Computed values

ordered ZnTe0.8Se0.2 (P3m1) by r2SCAN+rVV10 → isochoric specific heat at 298 K 0.261 J/(g K)
AsFHfO4 (C2/m) by DFT (r2SCAN) → isochoric specific heat at 298 K 0.382 J/(g K)
BaCuO6Si2 (I41/acd) by DFT (r2SCAN) → isochoric specific heat at 298 K 0.485 J/(g K)
AuBaFS (Cmme) by DFT (r2SCAN) → isochoric specific heat at 298 K 0.243 J/(g K)
MoF5 (C2/m) by r2SCAN+U+rVV10 → isochoric specific heat at 298 K 0.628 J/(g K)
Ca3MgS4 (P4/mmm) by DFT (r2SCAN) → isochoric specific heat at 298 K 0.672 J/(g K)
N8O6P6Sr3 (P-3) by DFT (r2SCAN) → isochoric specific heat at 298 K 0.536 J/(g K)
orthorhombic Br3CsPb by r2SCAN+rVV10 → isochoric specific heat at 298 K 0.212 J/(g K)
Ag2F5 (P-1) by DFT (r2SCAN) → isochoric specific heat at 298 K 0.486 J/(g K)
rock-salt ZnO (Fm-3m) by DFT (r2SCAN) → isochoric specific heat at 298 K 0.523 J/(g K)
BPSi2 (I-42d) by DFT (r2SCAN) → isochoric specific heat at 298 K 0.712 J/(g K)
Ba(NH3)(BH4)2 (Pnma) by DFT (r2SCAN) → isochoric specific heat at 298 K 0.887 J/(g K)
monoclinic B4LaO12Sc3 (C2/c) by DFT (r2SCAN) → isochoric specific heat at 298 K 0.625 J/(g K)
alpha-O7V2Zn2 (C2/c) by DFT (r2SCAN) → isochoric specific heat at 298 K 0.591 J/(g K)
Al2MgS4 (Fd-3m) by DFT (r2SCAN) → isochoric specific heat at 298 K 0.727 J/(g K)
YAgTeS (R-3m) by r2SCAN+rVV10 → isochoric specific heat at 298 K 0.267 J/(g K)
Ca5In2Sb6 (Pbam) by r2SCAN+rVV10 → isochoric specific heat at 298 K 0.270 J/(g K)
CoMn2O4 (I41/amd) by r2SCAN+U → isochoric specific heat at 298 K 0.572 J/(g K)
BaF4Zn (Cmc21) by DFT (r2SCAN) → isochoric specific heat at 298 K 0.482 J/(g K)
BaGaHSn (P3m1) by DFT (r2SCAN) → isochoric specific heat at 298 K 0.242 J/(g K)
Se4TaTl3 (I-43m) by r2SCAN+rVV10 → isochoric specific heat at 298 K 0.174 J/(g K)
Al2O7Rb2Sb2 (P-3m1) by DFT (r2SCAN) → isochoric specific heat at 298 K 0.425 J/(g K)
ordered CuIn0.5Ga0.5Se2 (I-4) by DFT (r2SCAN) → isochoric specific heat at 298 K 0.303 J/(g K)
Ba2Cr3O7Y (Pmmm) by r2SCAN+U → isochoric specific heat at 298 K 0.421 J/(g K)
AgSeTeY (Cmm2) by r2SCAN+rVV10 → isochoric specific heat at 298 K 0.241 J/(g K)
ZnCo2SbO6 (P1) by r2SCAN+U → isochoric specific heat at 298 K 0.478 J/(g K)
O6PSrV (P21/c) by DFT (r2SCAN) → isochoric specific heat at 298 K 0.577 J/(g K)
Rb3AsSe4 (Pnma) by r2SCAN+rVV10 → isochoric specific heat at 298 K 0.298 J/(g K)
ordered ZnSe0.75S0.25 (P-43m) by DFT (r2SCAN) → isochoric specific heat at 298 K 0.353 J/(g K)
stibivanite-2O (O5Sb2V) by r2SCAN+U → isochoric specific heat at 298 K 0.408 J/(g K)
O2SbTl (C2/c) by r2SCAN+rVV10 → isochoric specific heat at 298 K 0.237 J/(g K)
Cs2O3Pb (Cmcm) by DFT (r2SCAN) → isochoric specific heat at 298 K 0.256 J/(g K)